crystal  space group  system  theory  result  experimental value
Ni  Fm-3m, #225  (111) plane strained biaxially by +2.4%  PBE  lattice constant a 3.557 Å; density 8.673 g/cm³; mean distance to the nearest neighbour 2.483 Å; shortest distance from Ni to its first shell of neighbours 2.483 Å; longest distance from Ni to its first shell of neighbours 2.546 Å; strain normal to the (111) plane -1.413 %  unstrained Ni (Fm-3m): density = 8.9 g/cm³ (fibre); unstrained Ni (fcc, Fm-3m): a = 3.524 Å
Hf2TiWO8  Pmmm  -  PBEsol  lattice constant a 3.068 Å; lattice constant b 6.705 Å; lattice constant c 6.789 Å; density 8.521 g/cm³; mean distance to the nearest neighbour 2.016 Å; shortest distance from O to its first shell of neighbours 1.988 Å  -
Ta2Ru2Ni3Si8  R3m  +1.5% biaxial strain in the (0001) plane  PBEsol  lattice constant a 3.935 Å; lattice constant c 49.62 Å; density 7.224 g/cm³; mean distance to the nearest neighbour 2.398 Å; shortest distance from Si to its first shell of neighbours 2.329 Å; longest distance from Si to its first shell of neighbours 2.941 Å  -
Pb2HfTiO6  P4/mmm, #123  -  PBEsol  lattice constant a 5.662 Å; lattice constant c 4.039 Å; density 9.449 g/cm³; mean distance to the nearest neighbour 2.145 Å  -
RhCuAl4  I422  +3.6% uniaxial strain along [001]  PBEsol  lattice constant a 5.934 Å; lattice constant c 5.184 Å; density 4.992 g/cm³; mean distance to the nearest neighbour 2.559 Å; shortest distance from Al to its first shell of neighbours 2.559 Å; longest distance from Al to its first shell of neighbours 3.273 Å  -
SnGe6SeTe6  Cm  +3% uniaxial strain along [100]  PBE  lattice constant a 7.919 Å; lattice constant b 4.224 Å; lattice constant c 24.39 Å; density 5.761 g/cm³; mean distance to the nearest neighbour 2.809 Å; shortest distance from Te to its first shell of neighbours 2.822 Å  -
NiFe  C2/m, #12  (001) plane strained biaxially by +0.75%  PBEsol  lattice constant a 8.260 Å; lattice constant b 2.496 Å; lattice constant c 4.299 Å; density 8.736 g/cm³; mean distance to the nearest neighbour 2.443 Å; shortest distance from Fe to its first shell of neighbours 2.443 Å  unstrained NiFe (tetrataenite, P4/mmm): density = 8.275 g/cm³ (calculated from cell)
Si2CGe  P3m1, #156  (0001) plane strained biaxially by +0.5%  PBEsol  lattice constant a 3.460 Å; lattice constant c 17.61 Å; density 3.842 g/cm³; mean distance to the nearest neighbour 2.052 Å; shortest distance from Ge to its first shell of neighbours 2.265 Å; longest distance from Ge to its first shell of neighbours 2.383 Å  -
ordered Sn0.125Si0.875  Pm, #6  (001) plane strained biaxially by -0.5%  PBE  lattice constant a 7.898 Å; lattice constant b 3.943 Å; lattice constant c 11.93 Å; density 2.985 g/cm³; mean distance to the nearest neighbour 2.389 Å; shortest distance from Sn to its first shell of neighbours 2.542 Å  -
V3Mo  Fm-3m, #225  -  PBEsol  lattice constant a 5.995 Å; density 7.670 g/cm³; mean distance to the nearest neighbour 2.596 Å  -
RbKAu6S4  Cm, #8  -0.75% strain applied along the [001] axis  PBE  lattice constant a 20.37 Å; lattice constant b 4.453 Å; lattice constant c 8.447 Å; density 6.841 g/cm³; mean distance to the nearest neighbour 2.497 Å; shortest distance from K to its first shell of neighbours 3.277 Å  -
L12 NbRu3  -  -  PBEsol  lattice constant a 3.848 Å; density 11.54 g/cm³; mean distance to the nearest neighbour 2.721 Å; shortest distance from Ru to its first shell of neighbours 2.721 Å; longest distance from Ru to its first shell of neighbours 2.721 Å  -